First-principles data

crystal; space group; system; functional; remark; electron effective mass [m_e]
Zn2SeTe; I-42d; -; r²SCAN+rVV10; -; 0.12
PbCdSn2Se2S2; C2/m, monoclinic; -; LDA (VWN); doubtful: the gap is so narrow that the bands may be inverted; 0.17
Pt2SSe2Te; P21; sheet, 4 layers; rVV10; doubtful: the gap is so narrow that the bands may be inverted; 0.70
CuSbSTe; C2/m; -; rev-vdW-DF2; doubtful: the gap is so narrow that the bands may be inverted; 0.06
YHBrI; R3m, rhombohedral; -; TASK; -; 1.38
CuI (copper(I) iodide); P-3m1, trigonal; two-dimensional structure, 2 layers; SCAN; -; 0.29
WMo2SSe5; Cm; -; rev-vdW-DF2; doubtful; 0.59
orthorhombic SiP2; Pnma; sheet, 3 layers; HISS; doubtful; 0.45
Rb2CaZn2Se4; C2/m, monoclinic; -; TASK; -; 0.51
Sn3Se2S4; P-1; -; rev-vdW-DF2; doubtful; 0.34
Li3CuCl4; R3m, rhombohedral; -; PBEsol+U; -; 0.46
β-As2Te3; R-3m; sheet, 3 layers; r²SCAN+D3(BJ); -; 0.06
MgCdHg4Zn2Te8; Cm, monoclinic; -; r2SCAN; -; 0.04
Cs2Ga2P2O; C2/m, monoclinic; -; WC; -; 0.31
Tl2ReBr6; C2/m, monoclinic; two-dimensional structure, 2 layers; HSEsol; not the ground state; 0.77
Zn3S2Te; Imm2, orthorhombic; -; HSEsol; -; 0.16
K2InGaTe4; I-4, tetragonal; -; PBEsol+D3(BJ); doubtful: it relaxed to a cell whose proportions differ from the given one's by over 8%; 0.21
Mg2V2O7 (magnesium pyrovanadate); C2/m, monoclinic; -; r2SCAN; doubtful; 2.30
Cd4OSe3; Pmn21; -; r2SCAN; -; 0.08
BeHgS2; I-42d, tetragonal; -; r²SCAN+D3(BJ); -; 0.24
Zr3GeO8; P-43m; -; r2SCAN; -; 2.33
Hg2Zn3Te5; Cm, monoclinic; -; PBEsol; doubtful: the gap is so narrow that the bands may be inverted; 0.03
Zn5Se2Te3; Imm2; -; r2SCAN; -; 0.12
Sb4SiSe7S; R3m; -; MS2; doubtful; 0.24